Simulation summary

compound	space group	system	theory	remark	lowest optical-branch frequency at the BZ center (negative for an imaginary mode) [cm⁻¹]
tetragonal Co2ZrP2	I4/mmm, No. 139	-	GGA-PBEsol	-	156.0
Nb2MoAl7Co	Cm	-	PET-OMat-S (machine-learned potential)	-	104.8
orthorhombic Co2NiGe2	Pmma, No. 51	-	PET-OMat-S (machine-learned potential)	-	70.74
GaSb	-	-2.4% biaxial strain in the (001) plane	LDA	-	237.7
Li2MgI4	Cmmm	-	PET-OMat-S (machine-learned potential)	-	43.41
triclinic H2AlCl5	P1, No. 1	-	SevenNet-l3i5+D3(BJ) (machine-learned potential)	-	42.61
potarite (HgPd)	P4/mmm, No. 123	+1.5% shear strain between [100] and [001]	r²SCAN	-	114.2
rhombohedral Sc2NO	R-3m, No. 166	-	SevenNet-l3i5 (machine-learned potential)	-	167.5
GaAl7Sb2As6	Pm	-	PET-OMAD-S (machine-learned potential)	-	42.79
hexagonal La2O2S	-	+4.5% biaxial strain in the (0001) plane, other dimensions held	GGA-PBEsol	-	90.44
orthorhombic SnBa3Te4	Pmm2, No. 25	-	SevenNet-0 (machine-learned potential)	-	20.98
monoclinic Al6Ag3Ni2Co	Pm, No. 6	-	MACE-MPA-0 (machine-learned potential)	-	54.58
SnSe	-	sheet, +1.5% biaxial strain in its plane	LDA	-	36.29
rhombohedral Hg3KRb2Sb2	R-3m, No. 166	-	MACE-MPA-0 (machine-learned potential)	doubtful: it relaxed to a cell whose proportions differ from the given one's by over 8%	-38.41
ScAuSn	P63/mmc	-	GGA-PBEsol	-	-37.42
tetragonal CoCdO2	P4/nmm, No. 129	-	SevenNet-l3i5 (machine-learned potential)	not the ground state	62.46
orthorhombic SrCs2Te2	Ibam, No. 72	-	PET-OMAD-S+D3(BJ) (machine-learned potential)	-	28.89
tetragonal Pt4TaCa2Si3	P-4m2, No. 115	-	GGA-PBEsol	-	59.68
trigonal Pb3Pt2	P-3m1, No. 164	-	vdW-DF2	-	34.34
tetragonal Au4NbZn3	P4/mmm, No. 123	-	HISS	-	43.39
tetragonal Al4Co5Fe	P4/mmm, No. 123	-	GGA-PBEsol	-	103.8
IrRhSn4	P4/mmm	-	PET-OMat-S (machine-learned potential)	-	79.07
orthorhombic NbHf2Si2Ge	Cmmm, No. 65	-	HSE	-	28.91
AgAlZrSe4	I-4	-	PET-OMAD-S (machine-learned potential)	-	29.49
rhombohedral Sn7SSe5Te	R3m, No. 160	-	PET-OMat-S (machine-learned potential)	-	-43.09
monoclinic C4H4N8	P2_1/c, No. 14	at 6 GPa	rVV10	-	55.13
tetragonal TaTiYO6	P4_2nm, No. 102	-	PET-OMat-S (machine-learned potential)	-	-47.32
orthorhombic Fe2ReSi3	Cmmm, No. 65	-	PET-OMat-S (machine-learned potential)	-	130.1
tetragonal RbO4Cl	P4_2/nmc, No. 137	-	MACE-MPA-0 (machine-learned potential)	-	-42.56
orthorhombic Si4Ge3Sn	Pmm2, No. 25	+4.5% biaxial strain in the (010) plane, other dimensions held	r²SCAN	-	80.77
tetragonal PtOsCaSi2	I-4m2, No. 119	-	SevenNet-l3i5 (machine-learned potential)	-	107.8
MnPd2Ni	P4/mmm	-	PET-OMat-S (machine-learned potential)	not the ground state	99.57